Calculated properties

When a surface Ru atom (bonded to 9 Ru, and to Cl of the adsorbate; level with the adsorbate-free surface's top heavy atom; one of 6 alike) beside reacted InCl3 (split into ClIn (on Ru) and 2 × Cl (on Ru)) on clean Ru(0001) surface (θ = 0.99 nm⁻²) is calculated with r2SCAN ΔSCF on r2SCAN+rVV10 geometries (remark: its lab check passed, but had no case like this; other products may be lower), the core-level Ru 3d5/2 binding energy (from the Fermi level, calibrated to one measured line) is 279.73 eV, the core-level Ru 3d5/2 binding-energy shift (relative to the substrate's own line) is -0.27 eV, the initial-state part of the Ru 3d5/2 shift (relative to the substrate's own line) is -0.21 eV and the final-state (screening) part of the Ru 3d5/2 shift (relative to the substrate's own line) is -0.06 eV.

We ran PBEsol ΔSCF on r2SCAN+rVV10 geometries on a surface Ru atom (bonded to H, 6 Al and 4 Ru, and to Cl of the adsorbate; 0.1 Å above the adsorbate-free surface's top heavy atom) beside reacted HCl (split into Cl (on Al and Ru) and H (on Ru)) on bare RuAl(110) surface (θ = 1.00 nm⁻²) (remark: its lab check passed, but had no case like this; its calibration, in a metal, may not carry over; other products may be lower) and found that its core-level Ru 3d5/2 binding energy (from the Fermi level, calibrated to one measured line) is 278.80 eV.